Formula	Space group	Functional	Remark	Computed band gap narrowing due to unoccupied surface states [eV]	Computed intrusion of filled surface bands into the bulk gap [eV]	Computed energy range of the band gap covered by surface states [eV]
OsSbS	P2₁/c	a search for surface states (r2SCAN)	may differ on a face or cut of like energy	0.75	0.29	1.04
chalcopyrite AgGaTe₂	-	a search for surface states (r2SCAN)	may differ on a face or cut of like energy	0.00	0.00	0.00
defect chalcopyrite ZnAl₂Te₄	-	a search for surface states (r2SCAN)	may differ on a face or cut of like energy	0.00	0.65	0.65
AlAs	-	a search for surface states (r2SCAN)	-	0.49	0.00	0.49
AgCuHgGeS₄	I4̄	a search for surface states (r2SCAN)	may differ on a face or cut of like energy; a narrow gap among heavy atoms, without spin-orbit coupling	0.00	0.00	0.00
Sr₂GeO₄	P2₁/c	a search for surface states (r2SCAN)	-	0.56	0.00	0.56
wurtzstannite Cu₂ZnGeS₄	-	a search for surface states (r2SCAN)	-	0.00	0.00	0.00
cubic PbZrO₃	Pm3̄m	a search for surface states (r2SCAN)	a learned potential puts a cut that couldn't be used 0.29 J/m² lower; the crystal distorts in a learned potential	0.01	0.57	0.58
AgCdInSe3	Cm	a search for surface states (r2SCAN+rVV10)	may differ on a face or cut of like energy	0.00	0.00	0.00
Ba₃Bi₂O₈	R3̄m	a search for surface states (r2SCAN)	may differ on a face or cut of like energy; the crystal distorts in a learned potential	0.00	0.43	0.43
Ag₂CdGeS₄	I4̄	a search for surface states (r2SCAN+rVV10)	a learned potential puts a cut that couldn't be used 0.11 J/m² lower	0.00	0.00	0.00
Cu2BeSnS4	I-42m	a search for surface states (r2SCAN)	-	0.00	0.00	0.00